{"compound": "Ca3La2", "space_group": "R-3m", "system": "neutral H interstitial, 35-atom cell", "method": "r2SCAN", "near-Fermi-level density of states (DOS, window half-width ≈ 0.4 eV) [states/eV per atom]": 1.239}
{"compound": "AsCu3S4", "space_group": "P-43m", "system": "Al_As center, sublattice concentration 1/4", "method": "HSE06", "near-Fermi-level density of states (DOS, window half-width ≈ 0.4 eV) [states/eV per atom]": 0.360}
{"compound": "IrTa4W3", "space_group": "Pmmm", "system": "Hf_Ta center (next to 8 W), with 4.17% hafnium", "method": "optB88-vdW", "near-Fermi-level density of states (DOS, window half-width ≈ 0.4 eV) [states/eV per atom]": 0.547}
{"compound": "AtLaNiO6", "space_group": "P312", "system": "H_i^0 center, 27-atom supercell, elemental reference states", "method": "PBEsol", "E_f [eV]": 2.05}
{"compound": "Se8SnTaZr2", "system": "Sn_Se^0 center (site 7 of 8) in a sheet, 36 atoms/cell", "method": "HSE06", "remark": "doubtful", "work function [eV]": 4.97}
{"compound": "Al8Hf3Sc", "space_group": "Cm", "system": "Ga_Al center (site 2 of 4), sublattice concentration 1/24", "method": "HSE06", "energy of substitution [eV]": 0.02}
{"compound": "CN2Si2Ti6", "space_group": "C2", "method": "PBEsol", "near-Fermi-level density of states (DOS, window half-width ≈ 0.4 eV) [states/eV per atom]": 0.505}
{"compound": "Mg5Cd3S8", "space_group": "P-4", "system": "neutral Mg-on-Cd antisite (site 2 of 2), 32-atom cell", "method": "HSE06", "calculated maximum gap around the Fermi energy [eV]": 3.589, "calculated HOMO-LUMO energy gap ΔEHL [eV]": 3.589}
{"compound": "InSc2Se", "space_group": "P63/mmc", "system": "(11-20) facet, 9.1 Å thick", "method": "PET-OMAD-S (machine-learned potential)", "surface energy [J/m2]": 1.00}
{"compound": "HfSi2Ta2Zr", "space_group": "I4mm", "system": "(100) facet, 9.5 Å thick", "method": "PBEsol", "surface energy [J/m2]": 2.65}
{"compound": "Pd2PtRu3Si3", "space_group": "Pm", "system": "Pb_Pt center, sublattice concentration 1/4", "method": "PBEsol", "energy of substitution [eV]": 3.63}
{"compound": "Cl6NbRb", "space_group": "R-3m", "system": "Se_Cl center, sublattice concentration 1/24", "method": "HSE06", "remark": "doubtful: it includes the strain energy of another functional's geometry", "energy of substitution [eV]": 2.41}
{"compound": "Ca2In2S5", "space_group": "P-3m1", "system": "sheet, 2 layers", "method": "LDA", "electron effective mass m* [m0]": 0.17}
{"compound": "Al3AsB2P4", "space_group": "Cm", "method": "HISS+SOC", "calculated min. direct gap [eV]": 1.753}
{"compound": "Ge2HfO8Ti", "space_group": "Cm", "system": "N_O center (site 4 of 8), sublattice concentration 1/24", "method": "r2SCAN+rVV10", "total magnetic moment per cell [μB]": 1, "largest local magnetic moment (spin contribution) [μB]": 0.691}
{"compound": "InMg2PtSr", "space_group": "I4mm", "system": "(100) facet, 13.1 Å thick", "method": "r2SCAN+SOC", "work function [eV]": 3.30}
{"compound": "Zr2GaC", "space_group": "R-3m", "method": "r2SCAN", "a [angstrom]": 3.331, "c [angstrom]": 21.05, "volumetric mass density [g cm⁻³]": 6.505, "average nearest-neighbor distance ⟨dNN⟩ [angstrom]": 2.467, "mean nearest-neighbour (NN) distance of carbon for a coordination number of 6 [angstrom]": 2.306}
{"compound": "Al4AsN2P", "space_group": "P3m1", "system": "Li_i^0 center, 32 atoms/cell", "method": "PBEsol+D3(BJ)+SOC", "near-Fermi-level density of states (DOS, window half-width ≈ 0.4 eV) [states/eV per atom]": 0.134}
{"compound": "MoSi2Zr2", "space_group": "P4/mbm", "method": "PET-MAD-S 1.6 (machine-learned potential)", "cell volume per atom [Å^3/atom]": 17.0}
{"compound": "BiSbTe3", "space_group": "R3m", "method": "PET-OMat-S+D3(BJ) (machine-learned potential)", "cell volume per atom [Å^3/atom]": 32.9}
{"compound": "Ga2YZn", "space_group": "P4/mmm", "system": "Y_i^0 center, 32-atom supercell, elemental reference states", "method": "PBEsol", "E_f [eV]": -0.42}
{"compound": "Ag2Co2Cu3", "space_group": "Cm", "method": "HSE06", "remark": "doubtful: the cells may be in different spin or electronic states, so their differences needn't come from the stated change", "degree of spin polarisation around EF [%]": -20.97, "largest local magnetic moment (spin contribution) [μB]": 2.227}
{"compound": "As4La2MgPd3", "space_group": "P-4m2", "system": "Ca_Mg center, sublattice concentration 1/4", "method": "r2SCAN", "near-Fermi-level density of states (DOS, window half-width ≈ 0.4 eV) [states/eV per atom]": 0.319}
{"compound": "Ge6VZr2", "space_group": "C222", "method": "r2SCAN+SOC", "calculated VBM–CBM gap [eV]": 0.00}
{"compound": "Nb2O7Sr3", "space_group": "I4/mmm", "method": "GAM", "near-Fermi-level density of states (DOS, window half-width ≈ 0.4 eV) [states/eV per atom]": 0.256}
{"compound": "AlCo2Ge", "space_group": "Fm-3m", "system": "Ga_Al center, sublattice concentration 1/8", "method": "PBEsol+DMFT", "largest lasting magnetic moment of any d shell in the paramagnetic regime [μB]": 0.343, "largest unscreened (instantaneous) d-shell local moment [μB]": 1.351}
{"compound": "Mg4Zn5Zr", "space_group": "P4/mmm", "method": "TASK", "remark": "doubtful", "near-Fermi-level density of states (DOS, window half-width ≈ 0.2 eV) [states/eV per atom]": 0.277}
{"compound": "Ba3CaGa3", "space_group": "P63/mmc", "system": "Va_Ca^0 center, 42 atoms/cell", "method": "PBEsol", "near-Fermi-level density of states (DOS, window half-width ≈ 0.4 eV) [states/eV per atom]": 0.667}
{"compound": "HgI4SnTl2", "space_group": "C2/m", "method": "TASK", "calculated VBM–CBM gap [eV]": 2.80}
{"compound": "CuGaY2", "space_group": "P4/mmm", "system": "(110) facet, 7.3 Å thick", "method": "mBEEF", "work function [eV]": 3.51}
{"compound": "AuC2CuV4", "space_group": "P-6m2", "method": "vdW-DF3-opt1", "near-Fermi-level density of states (DOS, window half-width ≈ 0.4 eV) [states/eV per atom]": 0.685}
{"compound": "MoS2Te2W", "space_group": "Pm", "method": "rev-vdW-DF2", "remark": "without LO-TO splitting", "highest-frequency Γ mode without LO–TO splitting [1/cm]": 394}